{"formula": "rhombohedral C5Ti8", "sg": "R-3m", "case": "substitutional Pt impurity at the Ti site (3-fold site), 1 out of 16", "xc": "HSE06", "energy of substitution [eV]": 1.21}
{"formula": "BaPtCu", "sg": "P-6m2", "case": "Sr substituting for Ba, 1 in 8", "xc": "LDA", "DOS within ~0.4 eV of EF [states/eV per atom]": 0.434}
{"formula": "monoclinic Ge7Mo3SiTi", "sg": "Pm", "case": "neutral Ti on the Mo site (site 3 of 3), 24-atom supercell", "xc": "r2SCAN+SOC", "DOS within ~0.4 eV of EF [states/eV per atom]": 0.434}
{"formula": "triclinic Mo2O4Zn", "sg": "P-1", "case": "neutral Zn vacancy, 42-site supercell, all Δμ = 0 relative to the elemental phases", "xc": "r2SCAN", "formation energy [eV]": 0.46}
{"formula": "orthorhombic GeO2 (germania)", "sg": "Pna21", "case": "(010) face, 14.3 Å thick", "xc": "HSE06", "electron affinity [eV]": 5.10}
{"formula": "orthorhombic PSY", "sg": "Pnma", "xc": "r2SCAN+D3(BJ)", "calculated largest Eg near the Fermi energy [eV]": 0.469, "calculated HOMO-LUMO gap [eV]": 0.469}
{"formula": "ScV2", "sg": "I4/mmm", "xc": "r2SCAN", "E_form [eV/atom]": 0.11}
{"formula": "orthorhombic BrPoSc", "sg": "Pmmn", "xc": "PET-MAD-S 1.6+D3(BJ) (machine-learned potential)", "bulk modulus B [GPa]": 23}
{"formula": "orthorhombic AgCu5Ni2", "sg": "Pmm2", "case": "(110) face, 10.4 Å thick", "xc": "GAM", "calculated E_gap [eV]": 0.00}
{"formula": "Ge4HfSnO8", "sg": "P2/m", "case": "neutral Ge vacancy (site 2 of 2), 42-atom cell", "xc": "r2SCAN", "total magnetization of the cell [Bohr magnetons]": 2}
{"formula": "rhombohedral As2Ni2O8Sr", "sg": "R-3", "case": "substitutional Cl impurity at the O site (4-fold site), 1 out of 32", "xc": "r2SCAN", "lattice constant a [Å]": 4.938, "length of lattice vector c [Å]": 23.39, "mean nearest-neighbor distance dNN of the dopant site [Å]": 2.555, "per-atom volume change ΔV/V0 [%]": 5.225}
{"formula": "CaYSeS", "sg": "R3m", "xc": "LDA", "DOS within ~0.2 eV of EF [states/eV per atom]": 0.360, "mean Fermi velocity ⟨vF⟩ [10⁵ m/s]": 6.124}